{"compound": "PtPdSi2", "space_group": "P2_1/m, no. 11", "system": "V_Pd^0, 32-atom cell, from the pure elements", "method": "PET-OMAD-S (machine-learned potential)", "E_form [eV]": 1.90}
{"compound": "Ca2Pd3NiAs4", "space_group": "P-4m2", "system": "neutral Ni interstitial, 30-atom cell, from the pure elements", "method": "OFR2", "remark": "doubtful: it includes the strain energy of another functional's geometry", "E_form [eV]": 0.82}
{"compound": "La3Ag2Al7", "space_group": "R-3m, no. 166", "system": "V_La^0 (20-fold site), 48-atom cell, from the pure elements", "method": "PET-OMAD-S (machine-learned potential)", "E_form [eV]": 2.85}
{"compound": "CrAsSe", "space_group": "P2_13, no. 198", "system": "V_Cr^0, 24-atom cell, from the pure elements", "method": "PBEsol", "E_form [eV]": 2.20}
{"compound": "Sr4Ga3Ge", "space_group": "Pmm2", "system": "neutral Ga vacancy (site 2 of 3), 32-atom cell, from the pure elements", "method": "r2SCAN", "E_form [eV]": 1.42}
{"compound": "Ta4MoCr", "space_group": "P4/mmm, no. 123", "system": "V_Mo^0, 24-atom cell, from the pure elements", "method": "SevenNet-l3i5 (machine-learned potential)", "E_form [eV]": 2.43}
{"compound": "Pb3Cd5S6Te2", "space_group": "Cm, no. 8", "system": "V_Pb^0 (next to 1 S and 3 Te), 32-atom cell, from the pure elements", "method": "PBEsol", "E_form [eV]": 1.15}
{"compound": "AgNi2GaF8", "space_group": "Cmmm", "system": "neutral F vacancy (3-fold site), 24-atom cell, from the pure elements", "method": "HSE06", "E_form [eV]": 5.39}